Calculations on the oxidation by aqueous H2O2 of the Si–Si bond in silicon modeled as a Si(SiH3)2(OH)–SiH3 cluster (stepwise oxidative pathway, 1 M etchant, 6 added explicit waters) with ωB97M-V/C-PCM//B3LYP-D4 (remark: this method missed its lab check) yield a reactant-complex free energy at 25 °C, referenced to the free reactants of 22.2 kJ/mol, a free energy of TS1 with respect to the isolated reactants at 25 °C (Si–O formation with 2 H transfers) of 88.3 kJ/mol, a Gibbs free energy of the intermediate (adduct) relative to the separated reactants at 25 °C of 91.3 kJ/mol, a Gibbs energy at 25 °C of the 2nd TS (forming bond Si–O, breaking bonds Si–Si and O–O, 2 hydrogen transfers) minus that of the separated reactants of 94.7 kJ/mol and a Gibbs free energy of the product complex relative to the separated reactants at 25 °C of -498.9 kJ/mol.
With ωB97M-V without VV10//ωB97X-D3(BJ), we obtain for gaseous WCp2 (name: bis(cyclopentadienyl)tungsten) (remark: not checked against measurements) an average static electronic dipole polarizability of 20.8 Å^3.
With r²SCAN on r²SCAN+rVV10 geometries, we obtain for one He atom in ordinary-density a-SiO2 constructed with a bond-switching algorithm (site of lowest insertion energy in one supercell, nearest atom of the unperturbed glass 3.21 Å from its center, tightest contact He–O 3.21 Å) (remark: not checked against measurements; the glass is a bond-switching model) a dissolution energy (referenced to the free gas, negative if favorable) of -0.01 eV.
Calculations on the reaction Al(C2H5)3F* → Al(C2H5)2F* + C2H5* on Al/Rh-terminated RhAl(110) with RPBE//rev-vdW-DF2 (remark: a bond is so stretched that an adsorbate may be little more than its pieces) yield an Ea from the adsorbed reactant of 0.04 eV.
With DFT (r2SCAN), we obtain for an O atom (bonded to 3 In at 2.07 to 2.15 Å) in non-crystalline In–Ga–Zn oxide with [In]:[Ga]:[Zn] = 2:1:1 (sample 1, generated by quenching, no defect introduced) (remark: such values missed their lab check; a learned potential made the glass; the sign means little, as η is near 1) a NQCC C_Q for ¹⁷O of -5.16 MHz and a quadrupolar asymmetry of 0.91.
With rev-vdW-DF2//r²SCAN+rVV10, we obtain for the reaction Zr(NMe2)4 → Zr(NMe2)3* + NMe2* (Zr(NMe2)4 = tetrakis(dimethylamido)zirconium) on clean TiN(100) surface (simulation cell cross-section 1.16 nm²) (remark: r2SCAN+rVV10 missed its lab check on barriers; crowded by its periodic images) an ETS − EIS, with the adsorbed state as initial state (IS) of 1.15 eV and an apparent activation energy relative to the separated reactants of -1.51 eV.
Calculations on the Ta vacancy on Al/Ta-terminated D022 Al3Ta(112) (ideal cut) with PBEsol + transition-state theory with r²SCAN vibrations (remark: the same calculation in r2SCAN missed its lab check on pure metals' adatoms) yield a log₁₀(D∥ / cm² s⁻¹) of the defect at 300 °C, parallel to [11-1] of -50.4.
With r²SCAN (VASP), we obtain for Zr solute atom at an Ga lattice site, coherent TB on (111), in GaAs (F-43m) (ortho-twin, in the +1 charge state) (remark: not checked against measurements; uncertain by about 0.005 eV from the potential step across the fault) a dopant segregation energy at the site closest to the fault plane, taken from the side of the polar fault with the lower dopant energy, negative values meaning segregation is favored of -0.090 eV.
With ωB97M-V without VV10//ωB97X-D3(BJ), we obtain for gaseous RuH2(CO) (name: carbonyldihydridoruthenium) (remark: not checked against measurements) an average static electronic dipole polarizability of 7.63 Å^3.
With PBE0-D3(BJ)//ωB97X-D3(BJ), we obtain for the gas-phase dissociative electron attachment e⁻ + tBuNH2 → (CH3)2CNH2 + CH3⁻ (parent molecule: tert-butylamine) (remark: not checked against measurements) a thermochemical onset at 0 K of 3.32 eV.
Calculations on an I atom (bonded to Si and Ni of the surface; one of 2 alike) of reacted SiI4 (split into I2Si (on Ni and Si) and 2 × I (on Ni and Si)) on pristine NiSi(010) in the Pnma setting with b as the smallest lattice parameter (coverage = 0.89/nm2) with r²SCAN ΔSCF on r²SCAN+rVV10 geometries (remark: not checked against measurements; the thin slab distorts; the surface is metastable, as it has a lower form; other products may be lower) yield an I 3d5/2 binding energy shift relative to I bonded to Si in gas-phase SiI4 (work function of the adsorbate-free surface added) of -2.30 eV, an initial-state contribution to the I 3d5/2 core-level shift relative to I bonded to Si in gas-phase SiI4, with the work function of the adsorbate-free surface added of 0.33 eV and a final-state contribution to the I 3d5/2 core-level shift relative to I bonded to Si in gas-phase SiI4, with the work function of the adsorbate-free surface added of -2.63 eV.
Calculations on the reaction N2H4* + I* → NH2NH* + HI* on Mo(111) with optB88-vdW//rev-vdW-DF2 (remark: not checked against measurements) yield a reaction energy E_rxn, non-interacting separate adsorbates of 1.31 eV.
Calculations on L12 Al3Lu (r2SCAN-optimized geometry) with r²SCAN with spin–orbit coupling + Boltzmann transport with a constant relaxation time (remark: the same calculation in r2SCAN missed its lab check on Hall coefficients for a constant mean free path) yield a normal Hall coefficient at 295 K (low field, negative for n-type conduction) of -2.61 ×10⁻¹⁰ m³/C.
With vdW-DF2, we obtain for Ti(0001) with adsorbed NH3 and no other surface species or termination layer (associative (non-dissociative) adsorption at 0.84 nm⁻²) a closest bonding distance of adsorbate N to surface Ti of 2.27 Å.
Calculations on Pt(111) with an adlayer of F atoms (cell cross-section 1.29 nm^2) with rev-vdW-DF2 yield an average formation energy per adsorbate with respect to F2 gas, 14.8 adsorbates/nm² of -1.73 eV, an average formation energy per adsorbate with respect to F2 gas, 17.1 adsorbates/nm² of -1.43 eV and an average formation energy per adsorbate with respect to F2 gas, 17.9 adsorbates/nm² of -1.34 eV.
Calculations on strontium replacing hafnium paired with a vacancy of oxygen at the 180-degree domain wall on (010) in polar orthorhombic (Pca21) Hf0.5Zr0.5O2 (charge state 0, 3-fold O site, defect positions (0, 0, 0) and (0.25, -0.25, 0.25) in the cell of the nonpolar parent phase, alternating cation layers along c, tetragonal pattern and polar-layer registry preserved, 1 defect/53 Å² of wall) with HSE06 on r²SCAN+rVV10 geometries (remark: not checked against measurements; the defect partly reverses its neighbours; the defect changes its form as the wall passes) yield an unsigned energy difference of the defect between the two domains of 0.957 eV.